Calculated properties

Al₆Ga₂N₇P (space group P3m1) by optPBE-vdW -> DOS near EF (about ±0.4 eV) 0.060 states/eV per atom
TiHf₂Se₆ (space group P-31m), two-dimensional (2D) nanosheet, N = 2 layers by optB86b-vdW (remark: doubtful: the gap is so narrow that the bands may be crossed or inverted) -> computed electronic band gap 0.09 eV
MgCuAgI4 (space group I-4) by PBEsol+D3(BJ) -> enthalpy of formation -0.81 eV/atom
InPd₄Pt₂(0 0 1) surface (space group C2/m), 12.5 Å thick by HSE -> workfunction 5.30 eV
ordered Ta₀.₅Nb₀.₅Ru₃ (space group P4/mmm) by HSE -> DOS near EF (about ±0.4 eV) 0.847 states/eV per atom, ΔE_mix vs. Pm-3m NbRu₃ and Pm-3m TaRu₃ -0.679 meV per atom
InLuO₃ (space group Pnma) by HSE12+SOC -> computed largest spacing between adjacent energy levels near the Fermi level 4.618 eV, computed E_LUMO − E_HOMO 4.618 eV
SnGe6Si (space group Cm), neutral Ge vacancy (site 6 of 6), 32-atom cell, from the pure elements by HSE (remark: doubtful: it includes the strain energy of another functional's geometry) -> defect formation energy 2.42 eV
Al₃CuNiPdZr₂Hf (space group Pm) by r²SCAN -> computed electronic band gap 0.00 eV
Na4NiPdCr2F14 (space group C2/m) by GGA-PBEsol -> calculated density 3.722 g/cm^3, average nearest-neighbor distance 2.004 Å, lattice parameter a 10.38 Å, lattice parameter b 10.32 Å, unit cell dimension c 7.242 Å, β (conventional cell) 133.8 °
wolframite NbInO₄, sodium substitutional on indium, 1 out of 4 by LDA (remark: doubtful: it includes the strain energy of another functional's geometry) -> energy of substitution 4.44 eV
B₅P₂AsBi₂ (space group P1) by r²SCAN -> mean atomic volume 15.1 Å^3/atom
In₆Te₂Se₃S (space group P3m1), tin substitutional on indium (site 6 of 6), 1 out of 18 by PBEsol+D3 (remark: doubtful: it includes the strain energy of another functional's geometry) -> energy of substitution 0.91 eV
SrSi₂ (space group R-3m), neutral hydrogen at an interstitial site, 24-atom simulation cell by rev-vdW-DF2 -> DOS near EF (about ±0.4 eV) 0.225 states/eV per atom
ordered Sn₀.₂₅Si₀.₂₅Ge₀.₅ (space group Pmc2₁), neutral antisite germanium on the silicon sublattice, vs. pure elements, 32 atoms/cell by optPBE-vdW (remark: doubtful: it includes the strain energy of another functional's geometry) -> defect formation energy -0.01 eV
CoPdNi2 (space group P3m1), (11-20) surface, 3.9 Å film by r²SCAN -> computed electronic band gap 0.00 eV
Zn4S2SeTe (space group P3m1), neutral S vacancy (site 1 of 2), 32-atom cell by GGA-PBEsol -> average outward relaxation of the first-neighbor shell around the defect -0.212 Å, displacement d_max of the most displaced host atom 0.879 Å
BiNbO4 (space group P-1), Ta substituting for Nb (site 2 of 2), 1 in 4 by LDA (remark: doubtful: it includes the strain energy of another functional's geometry) -> energy of substitution -0.48 eV
Be₂MgSe₃(0 1 0) surface (space group Cc), 11.5 Å thick by LDA -> ionisation energy 6.04 eV
AgAuAl2O4 (space group C2/m) by AM05 (remark: doubtful: it includes the strain energy of another functional's geometry) -> ΔE_mix vs. P63/mmc AgAlO₂ and P63/mmc AuAlO₂ -12.53 meV per atom
GaGe₂Bi(1 1 0) surface (space group I-42d), 6.4 Å thick by HSE -> computed electronic band gap 0.00 eV
WSSe (space group Pnma), two-dimensional (2D) nanosheet, N = 3 layers by rev-vdW-DF2 (remark: doubtful) -> electron effective mass m* 0.58 m_0
Ni₃PdPtFe₃ (space group P4mm), copper substitutional on palladium, 1 out of 4 by HSE -> maximum atom-resolved spin moment 3.436 μB
HfScLuO₅ (space group Cmc2₁) by r²SCANh -> computed largest spacing between adjacent energy levels near the Fermi level 6.081 eV, computed E_LUMO − E_HOMO 6.081 eV
In₆P₂AsSb₃ (space group Pm), tellurium substitutional on antimony (site 3 of 3), 1 out of 6 by r²SCAN (remark: doubtful) -> energy of substitution -0.01 eV